SrLuCuSe2S [Cmcm] by r2SCAN shifted to the HSE06 gap → computed onset–gap separation (E_onset − E_gap) 0.84 eV, threshold energy for direct absorption of 10 per micrometer 3.82 eV, 589 nm absorption coefficient due to k-conserving transitions 0.00 per μm, ideal PCE at 0.5 μm absorber thickness (direct transitions only) 6.1 %
Cs3ScPu2Se6 [C2/m, No. 12] by r2SCAN+rVV10 shifted to the HSE06 gap → computed onset–gap separation (E_onset − E_gap) 0.75 eV, threshold energy for direct absorption of 10 per micrometer 3.42 eV, 589 nm absorption coefficient due to k-conserving transitions 0.00 per μm, ideal PCE at 0.5 μm absorber thickness (direct transitions only) 6.0 %
Pb2InI5 [I4/mcm] by r2SCAN+rVV10 shifted to the HSE06 gap → computed onset–gap separation (E_onset − E_gap) 0.42 eV, threshold energy for direct absorption of 10 per micrometer 3.09 eV, 589 nm absorption coefficient due to k-conserving transitions 0.00 per μm, ideal PCE at 0.5 μm absorber thickness (direct transitions only) 5.8 %
C18H14N4S3 [C2/c, No. 15] by r2SCAN+rVV10 shifted to the HSE06 gap → computed onset–gap separation (E_onset − E_gap) 0.12 eV, threshold energy for direct absorption of 10 per micrometer 2.61 eV, 589 nm absorption coefficient due to k-conserving transitions 0.00 per μm, ideal PCE at 0.5 μm absorber thickness (direct transitions only) 12.7 %